Compound & Case & Method & Remark & Δ[(φ$_n$,top + φ$_n$,bottom)/2] between polarization states (up − down) [eV] & Energy of the up-polarized state relative to the down-polarized state [J/m²] & top-electrode bias that makes the up and down polarization states degenerate, to first order [V] \\
\hline
a shorted capacitor of polar (Pca21) Hf0.5Zr0.5O2 (111) between Ru(0001) electrodes & 6 cation planes thick, ordered alloy, hcp Ru strained to fit the film, abrupt single-domain model, polarization counted from cubic fluorite, with 1/2 O removed and 1/2 N added for each outermost cation at its top interface & r²SCAN+rVV10 & not checked against measurements & -0.15 & -0.25 & 0.38 \\